DFT results

[GGA-PBE] cubic Li4Br3Cl (Pm-3m, cubic), S_Br center, 1 in 12: substitution energy = 2.65 eV
[r2SCAN+rVV10] tetragonal KMgSb (P4/nmm, tetragonal), (100) surface, 19.4 Å film (remark: doubtful: it includes the strain energy of another functional's geometry): surface energy = 0.56 J/m²
[GGA-PBEsol] monoclinic NaV3O8 (P21/m, monoclinic), Va_O^{×} center (site 6 of 8), 48-atom cell: net spin moment of the cell = 2 μB
[GGA-PBEsol] tetragonal Mg2SSe (P4/mmm, tetragonal), (110) surface, 5.3 Å film: ionization potential = 5.74 eV
[rev-vdW-DF2] trigonal CrSbS3 (P3m1, trigonal), 2D form, 1 layer: mean distance to the nearest neighbour = 2.411 Å, height between the outermost atoms = 6.278 Å, lattice constant a = 3.764 Å
[r²SCAN] rocksalt BaS (Fm-3m, cubic), La_Ba center, 25% La: calculated widest gap near the Fermi level = 1.860 eV, calculated gap between filled and empty levels = 0.000 eV [experimental value: undoped BaS (NaCl type, Fm-3m): band gap = 3.81 eV (single crystal, 2 K, indirect, X conduction band to Γ valence band)]
[PBE+D3(BJ)] Sb2SSeI2 (P21/m), Ti substituting for Sb (3-fold site), 1 in 8: substitution energy = -1.24 eV
[GGA-PBEsol] trigonal InScN2 (P3m1, trigonal): volume = 14.8 Å³ per atom